1. Ga1 Y1 Zr1 in I4/mmm, tetragonal: r2SCAN compression modulus 78 GPa
2. (001) Co1 Ga3 Tm1 surface in Pnma, orthorhombic: r2SCAN surface energy per unit area 1.62 J m⁻²
3. Ti2Ni in Fd-3m, (100) surface: r2SCAN WF 3.66 eV
4. Ni7 Tc1 in Fm$\bar{3}$m, cubic: OFR2 net magnetization 0.47 μ_B/atom